DFT results

| formula | case | theory | remark | thermodynamically stable charge state with Fermi level at the valence band edge of β-Ga2O3 [e] | preferred charge state for Fermi level at CBM (β-Ga2O3) [e] |
|---|---|---|---|---|---|
| N on O's site with added H near the interface of amorphous Al2O3 on β-Ga2O3(-201) | 5.9 Å into β-Ga2O3 from interface 1 | HISS | one site in one model; shallow levels aren't counted; its depth differs with its charge | 1 | 0.00 |
| O vacancy with 2 N in place of 2 O beside it near the interface of amorphous SiO2 on β-Ga2O3(-201) | 1.0 Å into β-Ga2O3 from interface 1 | HISS | one site in one model; shallow levels aren't counted; involves a charge at which two N have bonded as N2 or its anion; the defect moves or rebonds away from this site; includes a wider rearrangement of the stack | 4 | 0.00 |